Within r2SCAN, the Ag-In-Ga compound Ag₃InGa₂ [Pmmn, No. 59] is found to have a states at the Fermi level of 0.31 per eV per atom.

Within r2SCAN, the Sc-Cu-Sn compound ScCuSn₂ [Cmcm, No. 63] is found to have a states at the Fermi level of 0.37 per eV per atom.

Tl₃AsPo₃ [R3m, No. 160] was studied in r²SCAN+rVV10, where its states at the Fermi level equals 0.039 per eV per atom.

SrPdAs2 [Cmcm] was studied in r2SCAN, where its states at the Fermi level equals 0.31 per eV per atom.

Within r2SCAN, Sr2Mg2Ni15 [R-3m] is found to have a states at the Fermi level of 0.96 per eV per atom.

the Y-Rh-Pd compound Y₄RhPd₃ [Pmm2, No. 25] was studied in r2SCAN, where its states at the Fermi level equals 0.64 per eV per atom.

Within r2SCAN, the La-Ru-Ga compound La₅RuGa₂ [Pbam, No. 55] is found to have a states at the Fermi level of 0.85 per eV per atom.

Sc₂Ru₂C₃ (scandium ruthenium carbide) [C2/m, No. 12] was studied in r2SCAN, where its states at the Fermi level equals 0.46 per eV per atom.

the Ti-Mo-Zn compound Ti₃MoZn [Cmcm, No. 63] was studied in r2SCAN, where its states at the Fermi level equals 0.75 per eV per atom.

Within r2SCAN, Ti₆Ga₂C (titanium gallium carbide) [P4/mmm, No. 123] is found to have a states at the Fermi level of 0.70 per eV per atom.

MnCoAlSi (manganese cobalt aluminum silicide) [Pmmm, No. 47] was studied in r2SCAN, where its states at the Fermi level equals 0.34 per eV per atom.

Within r2SCAN, Ba3In11 [Immm] is found to have a states at the Fermi level of 0.41 per eV per atom.

Within r2SCAN, the Pt-Ag-Au compound Pt₂Ag₈Au [C2/m, No. 12] is found to have a states at the Fermi level of 0.30 per eV per atom.

SmPtGe₂ (samarium platinum germanide) [Immm, No. 71] was studied in r2SCAN, where its states at the Fermi level equals 0.28 per eV per atom.

Within r2SCAN, Ta4Nb3Cr [P4/mmm] is found to have a states at the Fermi level of 1.18 per eV per atom.

Within r2SCAN, Ba₃Lu₂OsO₉ (barium lutetium osmium oxide) [P3̄m1, No. 164] is found to have a states at the Fermi level of 0.40 per eV per atom.

Within r2SCAN, Zr₂As₃Se [P4mm, No. 99] is found to have a states at the Fermi level of 0.20 per eV per atom.

Within r2SCAN, the Mg-Ag-Zn compound Mg₂Ag₃Zn [Cmmm, No. 65] is found to have a states at the Fermi level of 0.23 per eV per atom.

Within r2SCAN, the Sc-Ni-Bi compound Sc₂Ni₂Bi [P4/mbm, No. 127] is found to have a states at the Fermi level of 0.66 per eV per atom.

Within r2SCAN, the Ba-Zn-In compound Ba₂Zn₃In [Fmmm, No. 69] is found to have a states at the Fermi level of 0.89 per eV per atom.

Within r2SCAN, Mn2Ir5GaB2 [P4/mbm] is found to have a states at the Fermi level of 0.23 per eV per atom.

the Y-Pt-Zn compound Y₂Pt₂Zn [Immm, No. 71] was studied in r2SCAN, where its states at the Fermi level equals 0.56 per eV per atom.

Within r2SCAN, Ag2Au4Zn5 [P2/m] is found to have a states at the Fermi level of 0.24 per eV per atom.

Within r²SCAN+rVV10, Bi₄InTe₇ (bismuth indium telluride) [P3̄m1, No. 164] is found to have a states at the Fermi level of 0.33 per eV per atom.